HSE06 with spin–orbit coupling run on interface of gallium antimonide with GaSb0.625As0.375 on GaSb0.625As0.375(001) finished: electron barrier from the first layer into the second = -0.394 eV, hole barrier from the first layer into the second = 0.315 eV, calculated first layer's gap = 0.696 eV, calculated second layer's gap = 0.616 eV
r2SCAN+rVV10 with HSE06 band edges run on hafnium disulfide (0001) (P-3m1)/iron diphosphide (010) (Pnnm) finished: valence offset (film less substrate) = -0.274 eV, conduction offset (film less substrate) = -0.0418 eV
r2SCAN+rVV10 run on Pnnm CuSe2(010) on Fm-3m CoSi2(111) finished: work of separation = 1.37 J/m², shortest distance across = 2.33 Å, contact potential = -0.138 eV
HSE06 with spin–orbit coupling run on interface of Ga0.75In0.25Sb with Ga0.1875Al0.8125Sb on In0.9375Ga0.0625As(001) finished: electron barrier from the first layer into the second = 0.428 eV, hole barrier from the first layer into the second = 0.438 eV, calculated first layer's gap = 0.426 eV, calculated second layer's gap = 1.29 eV